Calculated properties

Rb3Tl3MnCl8 (R-3m) by r2SCAN+U+rVV10 shifted to the HSE06 gap → refractive index at 589 nm (across c) 1.77, refractive index at 589 nm (along c) 1.80
orthorhombic Cl<sub>3</sub>INb (Immm, No. 71) by r2SCAN+rVV10 shifted to the HSE06 gap → refractive index at 589 nm (along a) 2.78, refractive index at 589 nm (along b) 2.51, refractive index at 589 nm (along c) 2.43
delafossite AlAuO<sub>2</sub> (R-3m, No. 166) by r2SCAN shifted to the HSE06 gap → theoretical onset above band gap 0.97 eV, onset of direct absorption at 10 per μm 2.76 eV, direct absorption at 589 nm 0.00 per μm, efficiency of an ideal solar cell 0.5 μm thick by direct absorption 5.0 %
cubic Co<sub>4</sub>HfZn (F-43m, No. 216) by r2SCAN meta-GGA → sizes of spin moments (with spin-orbit coupling, Hf) 0.34 μB, sizes of spin moments (with spin-orbit coupling, Co) 1.59 μB, net spin moment (with spin-orbit coupling) 5.28 μB per formula unit